1. Al2GeSiTe6 in P31m: r²SCAN+rVV10 crystallographic density Dx 5.18 g/cc, energy above the lowest-energy combination of other phases 1 meV atom⁻¹, E_coh per atom 3.45 eV/atom
2. Sr₂Zn₂TiN₄ in P2₁/c: DFT (r2SCAN) crystallographic density Dx 5.12 g/cc, energy above the lowest-energy combination of other phases 117 meV atom⁻¹, E_coh per atom 4.21 eV/atom
3. Cu₂TaAl in Cm, treated as non-magnetic: DFT (r2SCAN) crystallographic density Dx 10.14 g/cc, E_coh per atom 5.02 eV/atom, DOS at EF 0.448 per eV per atom
4. LaAl₃Te₆ in I222: r²SCAN+rVV10 crystallographic density Dx 4.96 g/cc, energy above the lowest-energy combination of other phases 19 meV atom⁻¹, E_coh per atom 3.89 eV/atom
5. Ni2MnGeO6 in P1: r²SCAN+U crystallographic density Dx 5.45 g/cc
6. Ta₃Al₃Bi₄ in Cm: r²SCAN+rVV10 crystallographic density Dx 10.01 g/cc, energy above the lowest-energy combination of other phases 83 meV atom⁻¹, E_coh per atom 4.75 eV/atom, DOS at EF 0.35 per eV per atom
7. Cu₂Au₄O₃ in Amm2: DFT (r2SCAN) crystallographic density Dx 13.43 g/cc, energy above the lowest-energy combination of other phases 49 meV atom⁻¹, E_coh per atom 3.67 eV/atom, DOS at EF 0.31 per eV per atom
8. BaCo₂Ge₂ in I4/mmm: DFT (r2SCAN) crystallographic density Dx 6.59 g/cc, energy above the lowest-energy combination of other phases 53 meV atom⁻¹, E_coh per atom 4.18 eV/atom, DOS at EF 0.29 per eV per atom